{"compound": "monoclinic BiP3S6", "space_group": "P21/m, #11", "method": "MS1", "remark": "doubtful: it includes the strain energy of another functional's geometry", "ΔEf [eV per atom]": 0.03}